First-principles data

[r2SCAN with HSE06 band edges] lead zirconate titanate 50/50 (R3m), nickel-for-titanium substitution (remark: a charge may not be stable; the carriers may be the host's own; this method missed its lab check): lowest stable charge state = -4 e
[r2SCAN+rVV10 with HSE06 band edges] Al4AsSb3 (P-43m), bismuth-for-aluminum substitution, chemically ordered alloy: lowest stable charge state = 0.00 e